Within SCAN, L12 TaIr3 (Pm-3m) is found to have a density of states within about 0.4 eV of the Fermi energy of 0.331 states/eV per atom.

Within GGA-PBE, Y2BiAs (P4/mmm) is found to have a density of states within about 0.4 eV of the Fermi energy of 0.125 states/eV per atom, an ω_max(Γ) of the simulation cell of 182.9 cm-1 and an E_mix (ref. YAs and YBi, both Fm-3m) of 90.46 meV/atom.

Within GGA-PBEsol, tetragonal MgPbSe2 (No. 123) is found to have a density of states within about 0.4 eV of the Fermi energy of 0.049 states/eV per atom and an E_mix (ref. PbSe and MgSe, both Fm-3m) of 118.8 meV/atom.

tetragonal Al2NiRh (No. 123) was studied in GGA-PBEsol, where its density of states within about 0.4 eV of the Fermi energy equals 0.495 states/eV per atom, its ω_max(Γ) of the simulation cell equals 378.4 cm-1 and its E_mix (ref. NiAl and RhAl, both Pm-3m) equals 45.35 meV/atom.

Within LDA (VWN), MoAl5 (P6322) is found to have a density of states within about 0.4 eV of the Fermi energy of 0.201 states/eV per atom.

A15 Nb3Sn (No. 223) was studied in WC (remark: doubtful), where its density of states within about 0.4 eV of the Fermi energy equals 1.061 states/eV per atom.

Within GGA-PBEsol, D022 Al3Ta is found to have a density of states within about 0.4 eV of the Fermi energy of 0.189 states/eV per atom, a Voigt–Reuss–Hill shear modulus of 109.6 GPa, an aggregate Young's modulus Y (VRH) of 260.6 GPa, a C11 of 260.4 GPa, a C12 of 102.4 GPa and a C13 of 59.33 GPa.

Within r²SCAN, B2 AlCo (remark: doubtful) is found to have a density of states within about 0.4 eV of the Fermi energy of 0.372 states/eV per atom.

Within MS2, NaCl-type SY is found to have a density of states within about 0.4 eV of the Fermi energy of 0.421 states/eV per atom.

rock-salt HfN (Fm-3m) was studied in GGA-PBE, where its density of states within about 0.4 eV of the Fermi energy equals 0.315 states/eV per atom.

cubic PS3Y4 (No. 221) was studied in LDA, where its density of states within about 0.4 eV of the Fermi energy equals 0.349 states/eV per atom, its Voigt–Reuss–Hill shear modulus equals 62.19 GPa, its aggregate Young's modulus Y (VRH) equals 156.6 GPa, its ω_max(Γ) of the simulation cell equals 323.1 cm-1, its Poisson's ratio (Voigt–Reuss–Hill average) equals 0.259 and its vL (polycrystal) equals 6.209 km/s.

B2 CdSc (No. 221) was studied in GGA-PBEsol, where its density of states within about 0.4 eV of the Fermi energy equals 0.973 states/eV per atom, its Voigt–Reuss–Hill shear modulus equals 36.28 GPa, its aggregate Young's modulus Y (VRH) equals 93.98 GPa, its C11 equals 97.01 GPa, its C12 equals 66.28 GPa and its C44 equals 63.67 GPa.

cubic Au7Nb (No. 229) was studied in GGA-PBEsol (remark: doubtful), where its density of states within about 0.4 eV of the Fermi energy equals 0.989 states/eV per atom.

Within WC, NiRuAl2 (Fm-3m) is found to have a density of states within about 0.4 eV of the Fermi energy of 0.365 states/eV per atom and an E_mix (ref. RuAl and NiAl, both Pm-3m) of -30.54 meV/atom.

Within GGA-PBE, MgPb3Se4 (Pm-3m) is found to have a density of states within about 0.4 eV of the Fermi energy of 0.032 states/eV per atom.

AlB2-type B2Zr (No. 191) was studied in GGA-PBE, where its density of states within about 0.4 eV of the Fermi energy equals 0.096 states/eV per atom.